Computed values

Cl8 Ge3 Tl2 (#12) | r2SCAN+rVV10 | calculated bandgap: 2.8 eV
K2SiO2(OH)2·5H2O (#4) | HSE06 hybrid DFT | calculated bandgap: 6.5 eV
Cs1 Cu1 F6 Pb1 (#74) | r2SCAN meta-GGA | calculated bandgap: 0.3 eV
Hf2 Ni3 Sn2 (#160) | r2SCAN meta-GGA | calculated bandgap: 0.0 eV
ordered Sc3GeTe0.5S1.5 (#12) | HSE06 hybrid DFT | calculated bandgap: 0.0 eV
Ca2AuSb (P4/mmm) | HSE06 hybrid DFT | calculated bandgap: 0.0 eV
N6 Sc1 W2 Y1 (#15) | HSE06 hybrid DFT | calculated bandgap: 3.0 eV
Pt5 Si1 Zn2 (#55) | HSE06 hybrid DFT | calculated bandgap: 0.0 eV
C18H13NO4 (#2) | HSE06 hybrid DFT | calculated bandgap: 3.6 eV
C12H16FeN2O8 (#2) | HSE06 hybrid DFT | calculated bandgap: 2.2 eV
ordered Ga0.875Al0.125Sb (#216) | HSE06 hybrid DFT | calculated bandgap: 0.9 eV
Cl1 F2 Na1 (#194) | HSE06 hybrid DFT | calculated bandgap: 4.2 eV
C6H8GdNO9S (P-1) | HSE06 hybrid DFT | calculated bandgap: 4.0 eV
Co2 Fe2 Pt3 (#65) | HSE06 hybrid DFT | calculated bandgap: 0.0 eV
Cd1 F7 Rb1 Zr1 (#63) | HSE06 hybrid DFT | calculated bandgap: 7.5 eV
Ni2 Pr1 Si2 (#139) | r2SCAN meta-GGA (remark: 4f levels left out) | calculated bandgap: 0.0 eV
In2 Na2 S6 Zr1 (#12) | r2SCAN meta-GGA | calculated bandgap: 1.6 eV
C18H16 (P21/c) | HSE06 hybrid DFT | calculated bandgap: 2.3 eV
Ba1 H8 Mg2 Os1 (#131) | HSE06 hybrid DFT | calculated bandgap: 3.3 eV
Rb3Y2PaS6 (C2/m) | HSE06 hybrid DFT | calculated bandgap: 0.0 eV
Cl1 H1 Mg1 O1 (#186) | HSE06 hybrid DFT | calculated bandgap: 5.9 eV
Ce2 Cl2 F2 Se1 (#166) | HSE06 hybrid DFT | calculated bandgap: 3.6 eV
ZnCoSi2O6 (Pbca) | HSE06 hybrid DFT | calculated bandgap: 4.9 eV
Ca2 Cs3 F9 Hg1 (#164) | HSE06 hybrid DFT | calculated bandgap: 5.8 eV
In1 O3 P1 (#114) | HSE06 hybrid DFT | calculated bandgap: 2.9 eV
MgZrP2 (R-3m) | HSE06 hybrid DFT | calculated bandgap: 0.0 eV
As1 Na2 Te2 (#19) | HSE06 hybrid DFT | calculated bandgap: 1.7 eV
Ag1 Cs1 Cu2 Se2 (#12) | HSE06 hybrid DFT | calculated bandgap: 2.6 eV
CoGa2Se4 (P-3m1) | r2SCAN+rVV10 | calculated bandgap: 0.0 eV
TlAgCu2F8 (I422) | HSE06 hybrid DFT | calculated bandgap: 2.3 eV
Br2 H1 Sc1 (#160) | r2SCAN+rVV10 | calculated bandgap: 2.9 eV
C14H18ClN3O4 (#2) | HSE06 hybrid DFT | calculated bandgap: 3.1 eV